DFT results

[DFT-PBEsol] ZnSiN2 (I-42d, No. 122), +1.2% biaxial strain in the (001) plane: lowest optical phonon at the zone centre (negative if imaginary) = 178.3 cm⁻¹, mean electronic relative permittivity = 5.253, mean lattice thermal conductivity at 300 K = 47.05 W/(m K), lattice thermal conductivity across the c axis at 300 K = 46.09 W/(m K), lattice thermal conductivity along the c axis at 300 K = 48.97 W/(m K), mean lattice thermal conductivity at 300 K with a single isotope of each element = 49.16 W/(m K)
[PET-OMat-S (machine-learned potential)] Ca2Ni2Ga (C2/m, No. 12): volume = 19.5 Å³ per atom